Calculated properties

According to r2SCAN with HSE06 band edges, interstitial In in calcite-type InBO3 (R-3c) (in the growth that favours it most) (remark: further charges may be stable) has an energy of formation for net charge +2 with the electron chemical potential at the VBM of -0.82 eV.
According to r2SCAN with spin–orbit coupling, Zr<sub>6</sub>CoCu (I4/mmm, No. 139) has a magnetocrystalline anisotropy constant of -0.049 MJ/m³ and a MAE of -0.049 meV per magnetic atom.